First-principles data

Calculations on tetragonal GaIr3La2Ge4 (space group #115) with r²SCAN yield an interband ε2 (3 eV) of 12 and an interband ε2 (5 eV) of 9.8. With r2SCAN+rVV10, we obtain for triclinic ReNaH2Cl8 (space group #2) an electrons per atom (filled shells, Re 5d) of 4.8, a band centre from the valence band top (filled shells, Re 5d) of -3.81 eV, an electrons per atom (filled shells, H 1s) of 0.4, a band centre from the valence band top (filled shells, H 1s) of -6.06 eV, an electrons per atom (filled shells, Cl 3p) of 5.3 and a band centre from the valence band top (filled shells, Cl 3p) of -2.78 eV. With r2SCAN+rVV10, we obtain for rhombohedral NpSc3Cs3Se8 (space group #166) a volume of 30.9 Å³/atom. With r²SCAN, we obtain for La2PdPt (space group P21/m) a colour CIELAB (L*) of 72, a colour CIELAB (a*) of 4, a colour CIELAB (b*) of 2 and a colour CIELAB (C*) of 4. Calculations on GaPO3S (space group P1) with r²SCAN yield a mean Bader basin volume (Ga) of 10.1 Å³, a mean Bader basin volume (P) of 4.2 Å³, a mean Bader basin volume (O) of 17.6 Å³ and a mean Bader basin volume (S) of 32.5 Å³. With r²SCAN, we obtain for tetragonal Co2ScGe2 (space group #139) a mean Bader charge (Sc) of 1.62 e, a mean Bader charge (Co) of -0.28 e and a mean Bader charge (Ge) of -0.53 e. With r²SCAN, we obtain for orthorhombic ordered LaGe1.5Si0.5 (space group #44) an energy of formation of -0.72 eV/atom. Calculations on monoclinic Ga2CoLa8 (space group #12) with r²SCAN yield a quadrupole coupling size (Ga) of 12.4 MHz and a highest NQR line (Ga) of 6.62 MHz. With r²SCAN, we obtain for cubic IrKO3 (space group #201) an elastic constant (C11) of 186 GPa, an elastic constant (C12) of 61.3 GPa and an elastic constant (C44) of 40.4 GPa. Calculations on orthorhombic Mg5LaGe2 (space group #71) with r²SCAN yield a volume of 22.7 Å³/atom. Calculations on ErPt4In (space group F-43m) with r²SCAN yield a states at the Fermi level per eV per atom of its element (Er 5d) of 0.31, a states at the Fermi level per eV per atom of its element (Pt 5d) of 0.46, a states at the Fermi level per eV per atom of its element (In 5s) of 0.060 and a states at the Fermi level per eV per atom of its element (In 5p) of 0.62. Calculations on tetragonal GaPd2Y5 (space group #140) with r²SCAN yield a site moments (Ga) of 0.04 μB. With r²SCAN, we obtain for orthorhombic Mg7Ba6F26 (space group #71) a gap slope with pressure of 82.4 meV/GPa, a calculated gap slope with log volume of -5.93 eV, a calculated least direct gap slope with log volume of -5.82 eV and a hydrostatic bulk modulus of 72.0 GPa. With r²SCAN, we obtain for tetragonal SnZrRh2 (space group #139) a mean interband ε2 from 800 to 2500 nm of 18. With r2SCAN+U shifted to the HSE06 gap, we obtain for rhombohedral Mn3CeRa4O12 (space group #166) a refractive index at 589 nm (across c) of 2.26 and a refractive index at 589 nm (along c) of 2.37. Calculations on orthorhombic GaNa3P2 (space group #72) with r²SCAN yield a mean electron mass of 0.58 m_e.